Calculated properties

Formula; Symmetry; Case; Method; Remark; Result
Pt5In; -; (010) film, around 8 Å thick, {110} surface in the parent cubic setting, substitutional Pd on the outermost Pt sites; HISS; -; DOS within ~0.2 eV of E_F 0.622 states/eV per atom
LaNiCu2 (001) surface; P-1; t_film = 12.0 Å; SG4; -; DOS within ~0.2 eV of E_F 0.639 states/eV per atom
AgCuIn2Bi2; F222; (110) surface, 9.7 Å film; BEEF-vdW; -; DOS within ~0.2 eV of E_F 0.451 states/eV per atom
NiAu2Zn2; -; (001) film, around 11 Å in thickness, indices relative to the ordered structure's axes, outermost Zn exchanged for Li; LDA; -; DOS within ~0.2 eV of E_F 0.404 states/eV per atom
MnFe2Ni3; C2/m; -; PBEsol; doubtful; "DOS within ~0.2 eV of E_F 1.292 states/eV per atom; electron spin polarization in an energy window around E_F -31.93 %; largest local spin magnetic moment μ_spin 2.271 μB"
MnPd4Cu4 (110) surface; I4/mmm; t_film = 11.1 Å; PBEsol; -; "DOS within ~0.2 eV of E_F 0.461 states/eV per atom; electron spin polarization in an energy window around E_F 1.73 %; largest local spin magnetic moment μ_spin 3.654 μB"
CoPt3Ni2 (100) surface; C2/m; t_film = 12.9 Å; rev-vdW-DF2; -; "DOS within ~0.2 eV of E_F 1.430 states/eV per atom; electron spin polarization in an energy window around E_F -62.02 %; largest local spin magnetic moment μ_spin 1.928 μB"
V2Mo2Al3 (0001) surface; R-3m; t_film = 18.4 Å; HSE06; -; DOS within ~0.2 eV of E_F 0.533 states/eV per atom